Calculated properties

LDA predicts that Hf2GeS4Se2 (Cm) (-0.5% uniaxial strain along [010]) has a strain energy per atom of 0.244 meV/atom and a longitudinal stress in uniaxial tension (+) or compression (−) of -0.617 GPa.
r2SCAN gives CsLiCu2Br4 (I222) (+0.5% uniaxial strain along [100]) a strain energy per atom of 0.038 meV/atom and a longitudinal stress in uniaxial tension (+) or compression (−) of 0.073 GPa.
PET-OMAD-S (machine-learned potential) gives WC-type RuB ((11-20) in-plane biaxial strain of +2.4%) a strain energy per atom of 21.41 meV/atom and an avg. in-plane stress (+ = tension) of 14.23 GPa.
PBEsol gives AlInSb2 (P-4m2) ((001) in-plane biaxial strain of -1%) a strain energy per atom of 1.576 meV/atom and an avg. in-plane stress (+ = tension) of -0.715 GPa.
HSE06 predicts that Nb3Ta4 (P6/mmm) ((0001) in-plane biaxial strain of -1.2%) (remark: doubtful) has a strain energy per atom of 4.879 meV/atom.
r2SCAN predicts that Ga3AlN2P2 (Cm) (+1.5% uniaxial strain along [010]) has a strain energy per atom of 2.137 meV/atom and a longitudinal stress in uniaxial tension (+) or compression (−) of 2.970 GPa.
PET-MAD-S 1.6 (machine-learned potential) predicts that Zn2K3F7 (I4/mmm) ((100) in-plane biaxial strain of +0.8%) has a strain energy per atom of 0.664 meV/atom and an avg. in-plane stress (+ = tension) of 0.928 GPa.
SCAN predicts that zinc-blende HgSe (+2% biaxial strain parallel to (110), zero out-of-plane strain) has a strain energy per atom of 7.853 meV/atom and an avg. in-plane stress (+ = tension) of 2.140 GPa.
OFR2 predicts that TiSiC2 (P3m1) (uniaxially strained by -3% along [0001], zero transverse strain) has a strain energy per atom of 7.890 meV/atom and a longitudinal stress in uniaxial tension (+) or compression (−) of -6.497 GPa.
PBEsol predicts that Pb2Sn2SSe3 (Pmm2) (+1.5% uniaxial strain along [010], other dimensions held) has a strain energy per atom of 2.506 meV/atom and a longitudinal stress in uniaxial tension (+) or compression (−) of 1.947 GPa.
PET-OMat-S (machine-learned potential) predicts that AlIn2ScN4 (R-3m) ((0001) in-plane biaxial strain of +1.2%) has a strain energy per atom of 4.221 meV/atom and an avg. in-plane stress (+ = tension) of 4.809 GPa.
PBEsol gives Rb2Li2ThO4 (C2/m) (+2.25% biaxial strain in the (010) plane, other dimensions held) a strain energy per atom of 6.128 meV/atom and an avg. in-plane stress (+ = tension) of 2.585 GPa.
vdW-DF2 predicts that Al2GaBN4 (I-42m) (-3% biaxial strain parallel to (001), zero out-of-plane strain) has a strain energy per atom of 27.97 meV/atom and an avg. in-plane stress (+ = tension) of -15.85 GPa.
rigid-ion Morse (force field) predicts that SnO2 (Pbca) (+0.5% biaxial strain in the (001) plane) has a strain energy per atom of 0.585 meV/atom and an avg. in-plane stress (+ = tension) of 1.641 GPa.
HISS gives In4NPAs2 (R3m) (-2% uniaxial deformation along [1-100]) a strain energy per atom of 2.502 meV/atom and a longitudinal stress in uniaxial tension (+) or compression (−) of -1.761 GPa.
SevenNet-0 (machine-learned potential) predicts that Sn2Si3Ge3 (Pm) (-1% uniaxial deformation along [001]) has a strain energy per atom of 0.424 meV/atom and a longitudinal stress in uniaxial tension (+) or compression (−) of -0.531 GPa.